| formula | symmetry | method | mixing energy relative to CoAl and NiAl in the Pm-3m structure [meV/atom] |
|---|---|---|---|
| CoNiAl2 | No. 123 | MEAM (force field) | 68.23 |